crystal; space group; case; method; work function [eV]
(40-1) Li₃BaGe₂ surface; C2/m; -; r²SCAN; 2.34
(11-21) LuPt₂Cu₃ surface; P6/mmm; -; r2SCAN+rVV10; 4.48
(001) FeRu surface; Pm-3m; -; r²SCAN; 4.17
(01-11) HfMnSb₂ surface; P-3m1; -; r²SCAN; 4.63
(01-12) Zn₅Al₇ surface; P-3m1; -; r²SCAN; 4.26
(111) Pd₅B₂ surface; C2/c; -; r²SCAN; 4.48
(110) antiperovskite Sc₃AlC surface; -; -; r²SCAN; 2.45
Nb5Ni4P4; I4/m; (521) surface, no spin; r²SCAN; 4.24
(130) ZrRhZn surface; Cmcm; -; r²SCAN; 3.88
(110) B2 ScZn surface; Pm-3m; -; r²SCAN; 3.92
(001) BaNi₂P₂ surface; I4/mmm; NM calculation; r²SCAN; 1.54
Sc4HfN4; R-3m; (10-17) surface; r²SCAN; 2.63